DFT results

Formula; Symmetry; Case; Method; Calculated band gap [eV]
PtAuAg2; P-6m2; -; HSE06 hybrid DFT; 0.0
Fr4HfTe4; I-42m, No. 121; (110) surface, t_film = 16.4 Å; DFT (PBEsol); 2.0